[GGA-PBEsol] RbTlIn2I4 (P2/m): mean I–neighbor distance (6 nearest neighbors) = 3.479 Å